{"formula": "molybdenum disilicide", "case": "(3 2 -1) surface plane, C11b structure, unreconstructed, vicinal to (110), third lowest-energy edge termination in PBEsol at midway chemical potentials, whose least coordinated atom is Mo with 5 neighbours, with 1 fewer Si atom per period than the crystal and its terraces would have", "xc": "LDA on rescaled PBEsol geometries", "remark": "not checked against measurements", "work function [eV]": 4.1}
{"formula": "Ga-site Sn near the a-HfO2/a-InGa3Zn2O8 interface", "case": "at a depth of 2.6 Å in amorphous InGa3Zn2O8 from interface 1", "xc": "HISS", "remark": "one site in one model; shallow levels aren't counted", "stable charge across the gap of amorphous InGa3Zn2O8 [e]": 1}